First-principles data

[revTPSS] hexagonal Si2CGe (space group P63mc), phosphorus atom occupying a carbon lattice site, 1 of 8 replaced (remark: doubtful: it includes the strain energy of another functional's geometry): substitution energy = -0.40 eV
[DFT-LDA] trigonal MoWSTe3 (space group P3m1), bismuth atom occupying a molybdenum lattice site, 1 of 4 replaced (remark: doubtful: it includes the strain energy of another functional's geometry): substitution energy = 3.41 eV
[HSE] monoclinic Ag4GeCS6 (space group Cm): calculated energy gap = 1.44 eV
[GGA-PBEsol] orthorhombic Cu2NiPt (space group Pmm2), (110) slab, 8.5 Å thick layer: average nearest-neighbor distance = 2.515 Å, distance between the top and bottom atomic planes of the slab = 6.400 Å, separation of the closest pair of atoms = 2.485 Å
[rev-vdW-DF2] monoclinic Mo2WNbS8 (space group Cm), two-dimensional structure, 1 ML: work function φ = 5.92 eV
[mBJ] Y3Al2InN6 (space group P31m), neutral N vacancy (next to 1 In and 3 Y), 36-atom cell: total spin magnetic moment of the cell = 1 μ_B, maximum local spin moment = 0.093 μ_B
[SevenNet-l3i5 (machine-learned potential)] B2 SiRu, neutral carbon interstitial defect, Ru-rich case, periodic cell with 32 atoms: energy of formation = 2.75 eV
[SevenNet-0 (machine-learned potential)] triclinic AsP3Nb4O16 (space group P1): transverse acoustic velocity v_T in polycrystalline form = 2.742 km s⁻¹, elastic-constant Debye temperature T_D = 376.9 K
[DFT-LDA] magnesium oxide, (001) thin film, around 8 angstroms thick, outermost magnesium swapped out for zinc: average nearest-neighbor distance = 2.081 Å, thickness between the outermost atoms = 6.329 Å, shortest interatomic distance between a substituted site and the remainder of the film = 2.081 Å
[GGA-PBEsol] In2AlNP2 (space group P3m1), (11-20) surface, 5.8 Å film: surface energy σ = 0.82 J/m2
[GGA-PBEsol] TaAs (space group P-6m2), neutral As vacancy, 36-atom cell: average outward displacement of the defect's nearest neighbors = -0.028 Å, maximum atomic displacement in the host lattice = 0.068 Å
[GGA-PBEsol] rhombohedral NiCo3Fe2O8 (space group R-3m) (remark: doubtful): density = 5.976 g/cm^3, average nearest-neighbor distance = 1.909 Å, cell parameter a = 5.712 Å, unit-cell edge length c = 14.02 Å, average bond length from Ni to its 6 closest atoms = 1.976 Å, average bond length from Co to its 6 closest atoms = 1.917 Å
[GGA-PBEsol] Mg6O5S (space group P2/m), neutral Mg vacancy (site 2 of 4), 24-atom cell: average outward displacement of the defect's nearest neighbors = 0.051 Å, maximum atomic displacement in the host lattice = 0.468 Å
[PET-MAD-S 1.6 (machine-learned potential)] orthorhombic ZnCu2 (space group Cmcm), (001) slab, 5.5 Å thick layer: surface energy σ = 1.61 J/m2
[MACE-MPA-0 (machine-learned potential)] tetragonal Al3InP4 (space group I-42m), neutral vacancy on the aluminum sublattice (site 2 of 2), 32-atom supercell, elemental reference states: energy of formation = 3.99 eV
[HSE03] beta-quartz GeO2 (space group P6222): calculated energy gap = 5.10 eV [expt.: GeO2 (rutile, P42/mnm): band gap 4.68 eV]
[DFT-LDA] monoclinic SnSi9 (space group Cm), neutral tin on the silicon site (site 6 of 9), 30-atom simulation cell: calculated energy gap between occupied and unoccupied states = 0.000 eV
[r2SCAN+SOC] orthorhombic MoW5 (space group Cmmm) (remark: doubtful: it includes the strain energy of another functional's geometry): E_form = 0.01 eV atom⁻¹
[GGA-PBE] LaAlGe (space group I41md), neutral Al-on-Ge antisite, 30-atom cell: mean density of states in a window of roughly ±0.4 eV centred on E_F = 0.316 states/eV per atom
[r²SCAN] KAuS (space group Cmcm), Bi substituting for S, 1 in 8: total spin magnetic moment of the cell = 1 μ_B, maximum local spin moment = 0.203 μ_B
[PET-MAD-S 1.6 (machine-learned potential)] tetragonal LaLiSb2 (space group P4/nmm), barium atom occupying a lanthanum lattice site, 1 of 8 replaced: substitution energy = 0.83 eV
[DFT-LDA] trigonal AlInN2 (space group P3m1), (11-20) slab, 6.6 Å thick layer: calculated E_g (direct) = 1.171 eV [expt.: Al0.5In0.5N (alloy, wurtzite, P63mc): optical gap 2.56 eV (film, sputtered on sapphire, degenerate n-type 10^20-10^21 cm-3, Burstein-Moss shifted)]
[SCAN] SrCaPbTiO6 (space group I-4) (remark: doubtful: it includes the strain energy of another functional's geometry): mixing energy relative to Sr2PbTiO6 and Ca2PbTiO6 in the I4/m structure = 0.224 meV atom⁻¹
[PW91] rhombohedral BAlP2 (space group R3m), neutral vacancy on the aluminum sublattice, 28-atom simulation cell (remark: doubtful: the moment doesn't fit the electron count, so bands are partly filled on this k-mesh): calculated energy gap between occupied and unoccupied states = 0.000 eV
[GGA-PBEsol] rhombohedral AlGaPSb (space group R3m), (11-20) slab, 4.1 Å thick layer: average nearest-neighbor distance = 2.380 Å, distance between the top and bottom atomic planes of the slab = 2.962 Å, separation of the closest pair of atoms = 2.301 Å
[DFT-LDA] Cu3Au-type Ni3Pt, (111) slab, 4.2 Å thick layer (remark: doubtful: it includes the strain energy of another functional's geometry): surface energy σ = 2.67 J/m2
[DFT-LDA] Ni2TlS2 (space group I4/mmm), (101) surface, 10.7 Å film (remark: doubtful: it includes the strain energy of another functional's geometry): surface energy σ = 0.60 J/m2
[GLLB-SC] monoclinic Ge2SiN4 (space group P21/m), (010) slab, 7.6 Å thick layer: calculated energy gap = 2.28 eV
[HSE06@PBE] low quartz (silica), (0001) slab, 7.3 Å thick layer: ionisation energy = 9.80 eV [expt.: SiO2 (amorphous): ionisation energy 9.4 eV]
[GGA-PBEsol] Nb (space group Im-3m), neutral N interstitial, 32-atom cell: maximum atomic displacement in the host lattice = 0.395 Å
[GGA-PBE] wolframite-type ScTaO4 (space group P2/c), (001) surface, 10.3 Å film: ionisation energy = 6.71 eV
[r²SCAN] monoclinic Ga5InP6 (space group Cm), (010) slab, 11.7 Å thick layer: electron affinity = 4.28 eV